Calculated properties

ordered Cd$_{0.4}$Zn$_{0.6}$S$_{0.6}$Se$_{0.4}$ in No. 160 by LDA -> atomic volume 21.8 Å3/atom
MoSeTe in No. 164, free-standing 2D crystal, 2 layers by HSE06@PBE -> EA 3.22 eV